First-principles data

## Ga2Al2N3As (space group Cm, monoclinic), neutral missing gallium atom (VGa) (site 4 of 4), 32-atom cell, from the pure elements
HSE06 hybrid DFT results
remark: doubtful: it includes the strain energy of another functional's geometry
E_f: -0.11 eV

## TaWN (space group P4/nmm)
HSE06 hybrid DFT results
D(E) averaged from about 0.4 eV below to about 0.4 eV above E_F: 0.223 states/eV per atom